Within LAK ΔSCF on r2SCAN geometries, an O atom (bonded to 4 Hf at 2.10 to 2.22 Å; 3.2 Å from the defect's centre; 4.3 Å into the monoclinic HfO2(010) from the electrode's outer plane) at interstitial O (1.5 Å into the monoclinic HfO2(010) from the electrode's outer plane) in a stack of monoclinic HfO₂(010) film with W(110) top and bottom electrodes and 5.6 × 10¹⁴ cm⁻² of extra oxygen (remark: atoms' shifts narrowly missed their lab check; one small model of the interface; the oxide's binding energies are probably too high) is found to have an O 1s XPS peak position in binding energy (EF = 0, calibrated to one measured peak) of 531.46 eV.
Phosphorus atoms randomly occupying silicon lattice sites in NiSi (No. 62) (Si-site fraction 6%, overall site fraction 3.1/100, no phonons, direction-averaged) was studied in r2SCAN + Kubo-Greenwood on PBEsol geometries (remark: not checked against measurements; the extrapolation to zero broadening is over 20% unsure), where its residual electrical resistivity equals 7.1 uOhm cm and its specific residual resistivity of the defects ρ0/c equals 2.3 μΩ cm per % of sites.
Within LC-ωPBE-D3(BJ)/SMD//B3LYP-D4, the aqueous oxidation of the Si-H bond of Si(OSiH3)(SiH3)2-H (a cluster model of silicon's native oxide) by peracetic acid (with 3 extra water molecules treated explicitly, 1 mol L⁻¹ etchant, oxidation via a multistep mechanism) (remark: this method missed its lab check) is found to have a Gibbs free energy barrier at 25 °C (largest rise from the reactants or any preceding minimum) of 117.9 kJ mol⁻¹ and a log₁₀(k_TST/s⁻¹) per bond (25 °C, [etchant] = 1 M) of -7.9.
The etch step F2(g) → F (on a further Ge and a further Ge) + F (on its neighbour Si), with the surface's Ge-Ge parted (the first reaction of F2 near the Ge-Si back bond of (*Si)2GeF2; once the site has reacted with 1 F2) on Si₀.₅Ge₀.₅(100)(2×1) with one F per dimer atom (starting geometry around one Ge atom: Ge-F bonds of 1.72 and 1.77 Å, Ge-Si bonds of 2.39 and 2.40 Å, in a cell of 1.22 nm²) was studied in transition-state theory on HSE06-D3(BJ)//r2SCAN+rVV10 (remark: r2SCAN+rVV10 missed its lab check on barriers; another bond may react more easily; one random arrangement of the alloy; the saddle may be that of another motion), where its log10 of the gas-surface reaction rate per open site in s⁻¹ at 1 Torr and 25 °C, gas phase as the initial state equals 2.0, its log10 of the gas-surface reaction rate per open site in s⁻¹ at 1 Torr and 250 °C, gas phase as the initial state equals 2.5 and its log10 of the gas-surface reaction rate per open site in s⁻¹ at 1 Torr and 600 °C, gas phase as the initial state equals 2.9.
Within PBEsol, a single Ru adatom on a coherently strained Ta bilayer on a substrate of Mo(110) (remark: not checked against measurements; the added element's arrangement is assumed) is found to have an Ea for hopping along the fast-diffusion direction of 0.624 eV.
Titanium incorporated on the molybdenum sublattice in 2H-MoS₂ (No. 194) (Δμi = 0 for all elements, relative to the elemental phases) was studied in r2SCAN+rVV10 with HSE06 band edges (remark: not checked against measurements), where its formation energy with the Fermi level at midgap equals -0.90 eV and its lowest-formation-energy charge state at midgap equals -1 e.
Within r2SCAN with a full core hole, an O atom (neighbours Zn at 1.97 Å (which has 4 O), Zn at 2.00 Å (4 O), In at 2.03 Å (5 O); 2.81 Å from the defect) at an O vacancy (charge 0; the missing O was bonded to 1 In, 2 Ga and 1 Zn; nearest metals Ga at 1.6 Å, Ga at 1.7 Å, Zn at 1.8 Å, In at 2.8 Å and Ga at 3.2 Å) in amorphous indium gallium zinc oxide with an atomic ratio of In:Ga:Zn = 1:3:6 (remark: such values missed their lab check; a learned potential made the glass) is found to have an E_onset(with defect) − E_onset(without defect) for the same atom's O K-edge absorption of -0.40 eV and an O K-edge NEXAFS centroid shift referenced to the same atom without the defect of -0.24 eV.
the aqueous cleavage of the Si-Si bond of SiH2(OH)-Si(OH)3 (a cluster model of silicon) by OH⁻ (3 further explicit waters, etchant at 1 mol/L, associative path) was studied in r2SCAN-D4/SMD//B3LYP-D4 (remark: this method missed its lab check), where its relative Gibbs energy of the pre-reactive complex (25 °C, separated reactants as zero) equals -27.5 kJ mol⁻¹, its ΔG‡(TS1) relative to separated reactants (Si–O formation + 2 H transfers, 25 °C) equals 2.5 kJ mol⁻¹, its free energy of intermediate 1 (adduct) at 25 °C with respect to the separated reactants equals 0.4 kJ mol⁻¹, its ΔG(TS2, Si–Si cleavage) vs. separated reactants at 25 °C equals 41.9 kJ mol⁻¹, its Gibbs free energy of the second intermediate (bond cleaved, new group on the central atom) relative to the separated reactants at 25 °C equals 5.0 kJ mol⁻¹ and its Gibbs free energy of TS3 (H transfer) relative to the separated reactants at 25 °C equals 0.4 kJ mol⁻¹.
Within collision-limit rate theory on ωB97M-V//ωB97X-D3(BJ), the gas-phase exchange reaction of (TMEDA)NiCl₂ with AlH(CH₃)₂ yielding (TMEDA)NiHCl and Al(CH₃)₂Cl (tmeda: tetramethylethylenediamine) (remark: not checked against measurements; no saddle was found, and the real rate may be far lower; a ground state's spin is unsure) is found to have a log10 of an upper bound on the high-pressure-limit rate coefficient in cm³ molecule⁻¹ s⁻¹ at 100 °C of -9.5, a log10 of an upper bound on the high-pressure-limit rate coefficient in cm³ molecule⁻¹ s⁻¹ at 200 °C of -9.5, a log10 of an upper bound on the high-pressure-limit rate coefficient in cm³ molecule⁻¹ s⁻¹ at 300 °C of -9.5 and a log10 of an upper bound on the high-pressure-limit rate coefficient in cm³ molecule⁻¹ s⁻¹ at 400 °C of -9.4.
gaseous CHClI (name: chloroiodomethyl radical) was studied in ωB97X-D3(BJ), where its harmonic frequency 1 of 6 (lowest to highest) equals 211 cm⁻¹, its harmonic frequency 2 of 6 (lowest to highest) equals 267 cm⁻¹, its harmonic frequency 3 of 6 (lowest to highest) equals 617 cm⁻¹, its harmonic frequency 4 of 6 (lowest to highest) equals 897 cm⁻¹, its harmonic frequency 5 of 6 (lowest to highest) equals 1210 cm⁻¹ and its harmonic frequency 6 of 6 (lowest to highest) equals 3258 cm⁻¹.
Within HSE06-D3(BJ)//r2SCAN+rVV10, tetrakis(dimethylamido)hafnium adsorbed on a full inhibitor layer of ethanol (bound by EtOH + OH* → C2H5O* + H2O; 3.4 per nm²) on amorphous MoO₃ surface bearing 4.1 OH groups per square nanometer, a model of the native oxide on Mo metal (supercell area of 1.46 nm²) (remark: not checked against measurements; includes a rearrangement of the surface; one patch of a glass that a learned potential made) is found to have an E_ads of the molecule (negative = bound) of -1.71 eV.
Within r2SCAN+rVV10, Sc-doped wurtzite GaN with Sc on 41.7% of cation sites ((0001) thin film, +3% epitaxial strain, one Ga₂₈Sc₂₀N₄₈ SQS supercell, lowest unconstrained path found for ferroelectric switching of 48 f.u.) (remark: not checked against measurements) is found to have an energy barrier to polarisation reversal, ΔEb of 50.3 meV per formula unit.
the CH₂NC–ScSi(010) adsorption system (scandium/silicon surface termination, Miller indices in the c < a < b setting) was studied in rev-vdW-DF2 (remark: this method missed its lab check), where its ΔE_form with CH₄, NH₃ and H₂ gases as the energy reference equals 2.89 eV.
Within r²SCAN, N on O's site next to interstitial H in HfO2 (Pca21) (charge 0, at a 3-fold site of O, C1 symmetry, local vibrational mode: the 3rd highest of 3, a bend or wag of H across its bond to N) (remark: may lie within the host's longitudinal optical band) is found to have a harmonic ¹⁴N → ¹⁵N isotope shift for the defect N atom of -2.0 cm⁻¹.
the surface step CH₃C(ads) → CH₃(ads) + C(ads) on C54-phase TiSi₂(111) with Si termination was studied in RPBE//rev-vdW-DF2 (remark: not checked against measurements; the surface itself rearranges), where its reaction energy with each species adsorbed separately equals -0.04 eV.
Within HSE06-D3(BJ)//r2SCAN+rVV10, the reaction O-H* + TiCl4 → O-TiCl3* + HCl (first ligand exchange) on hydroxylated anatase TiO2(001), with 4.7 terminal OH per nm² (1.28 nm² cell) (remark: r2SCAN+rVV10 missed its lab check on barriers; other bonds change too) is found to have a TS energy vs. separated reactants of -0.80 eV and an Ea,rev (from adsorbed products) of 0.07 eV.
the gas-phase reaction Zr(iPr)4 → ZrH(iPr)3 + propene was studied in ωB97M-V (remark: not checked against measurements; the saddle lies below the separated products), where its one-step enthalpy of the transition state relative to the reactants at 298 K equals 97.2 kJ mol⁻¹, its Gibbs activation energy of the one-step reaction at 298 K and 1 bar equals 110 kJ mol⁻¹, its Gibbs activation energy of the one-step reaction at 500 K and 1 bar equals 115 kJ mol⁻¹, its Gibbs activation energy of the one-step reaction at 700 K and 1 bar equals 119 kJ mol⁻¹ and its ΔS^‡ for one step at 298 K, 1 bar equals -42 J/(mol K).
Within ωB97M-V//ωB97X-D3(BJ), O⁻ formation from gas-phase POF₂⁻ by neutral loss of PF₂ (remark: not checked against measurements) is found to have a dissociation energy (T = 0 K) of 6.93 eV.
Within a collision-limit estimate on CCSD(T)//PBE0-D3(BJ), the gas-phase reaction SiMe3I → SiMe2I + Me (remark: not checked against measurements) is found to have an upper-limit estimate of log10(k∞ / s⁻¹) at T = 200 °C of -22.7, an upper-limit estimate of log10(k∞ / s⁻¹) at T = 300 °C of -15.4 and an upper-limit estimate of log10(k∞ / s⁻¹) at T = 400 °C of -10.3.
Within detailed balance with unit sticking on rev-vdW-DF2, cyclopentadiene adsorbed on Ir(211) (remark: this method missed its lab check on binding energies) is found to have a lg(k_des/s⁻¹) at T = 200 °C of -16.3, a lg(k_des/s⁻¹) at T = 300 °C of -10.3 and a lg(k_des/s⁻¹) at T = 400 °C of -6.1.
Si on Se's site in monoclinic As2Se3 (P21/c) (on the 4e site with 2 As neighbours at a mean 2.43 Å) was studied in r2SCAN+rVV10, where its on-site magnetic moment of Si in the -1 charge state, integrated over the PAW sphere equals 0.01 μB.
the gas-phase formation of MoO(HCOO)Cl₃ and HCl from MoOCl₄ and HCOOH by protonolysis was studied in ωB97X-D3(BJ), where its 298 K reaction entropy at 1 bar equals -21.4 J/(mol K) and its zero-point energy correction to the reaction enthalpy equals -10.9 kJ mol⁻¹.
wurtzite AlN co-doped with Mg on 2.08% of cation sites and O on 2.08% of anion sites (fully relaxed, one Al₄₇MgN₄₇O SQS, uniform switching through the layered hexagonal (P6_3/mmc) structure) was studied in HSE06 on r2SCAN+rVV10 geometries (remark: not checked against measurements), where its energy barrier to polarisation reversal, ΔEb equals 211.6 meV per formula unit.
Within r²SCAN, a pair made of a substitutional carbon atom and a substitutional indium atom in diamond cubic Si (q = -1, C3v) is found to have an average C–Si bond length (3 bonds of the defect C, 64-site supercell, single k-point) of 1.957 Å and a total spin magnetic moment of 0 μB.
Ir(acac)3 adsorbed on Al/Ir-terminated IrAl(110) (acac: acetylacetonate) was studied in r2SCAN+rVV10//rev-vdW-DF2 (remark: the same calculation in rev-vdW-DF2 missed its lab check), where its adsorbate binding energy (negative = attractive) equals -1.56 eV and its formation energy referenced to solid Ir and gas-phase CH₄, H₂O and H₂ equals 17.76 eV.
Within ωB97M-V/SMD//B3LYP-D4 with no outer waters, aqueous [FeF3(OH)(H2O)2]⁻ (distorted octahedral, sextet) is found to have an energy of the highest occupied molecular orbital of -10.164 eV, an energy of the lowest unoccupied molecular orbital (which may be diffuse) of 0.099 eV, a gas-to-solution transfer energy (continuum solvent model) of -376.0 kJ mol⁻¹ and a dipole moment in the center-of-mass frame of 12.45 D.
the reduction [Pt(OH)₅(H₂O)]⁻ + 2 H⁺ + 2 e⁻ → [Pt(OH)₃(H₂O)]⁻ + 2 H₂O in aqueous solution was studied in ωB97M-V/SMD//B3LYP-D4 with 12 explicit outer waters (remark: the method's mean absolute error on like measurements is 0.19 V), where its standard electrode potential relative to the standard hydrogen electrode (SHE) equals 0.84 V.
Within HSE06, missing O atom with F added, near the boundary of amorphous SiO₂ on amorphous InGaZnO₄ (in the amorphous SiO₂, 5.6 Å away from interface 1) (remark: one site in one model; includes a wider rearrangement of the stack; not checked against measurements) is found to have an E_bind (> 0 if bound) relative to interstitial F 3.8 Å into amorphous SiO₂, EF at VBM (a-InGaZnO₄) of 1.90 eV.
Within CCSD(T)//ωB97X-D3(BJ), the electron-induced dipolar dissociation of gaseous WOBr₃ into O⁻ and WBr₃⁺ (remark: not checked against measurements; some of this molecule's thresholds have a large triples correction; a ground state's spin is unsure) is found to have a thermochemical reaction threshold ΔE(0 K) of 13.69 eV.
Within RPBE at r2SCAN's lattice, a pair made of carbon incorporated on the oxygen sublattice and molybdenum incorporated on the indium sublattice in bixbyite In₂O₃ (No. 206) (charge +1, C1 symmetry, local vibrational mode: the only one, mainly a stretch of Mo-C) (remark: its lab check passed, but had no case like this) is found to have a harmonic frequency of 978 cm⁻¹.
gaseous Si(NCO)2 (name: bis(isocyanato)silicon) was studied in PBE0-D3(BJ)//ωB97X-D3(BJ) (remark: not checked against measurements), where its vertical ionization energy equals 9.47 eV, its adiabatic ionization energy (AIE) equals 8.98 eV, its VEA equals 1.09 eV, its adiabatic electron affinity EA_ad equals 1.35 eV and its VDE (anion) equals 1.61 eV.
wurtzite AlN with 12.5% Sr and 12.5% Sn on the cation sublattice (single-domain, fully relaxed Al₃₆Sr₆Sn₆N₄₈ supercell, one special quasi-random structure) was studied in r²SCAN (remark: not checked against measurements), where its C11 equals 289 GPa, its C12 equals 119 GPa, its C13 equals 96 GPa, its C33 equals 288 GPa and its C44 equals 83 GPa.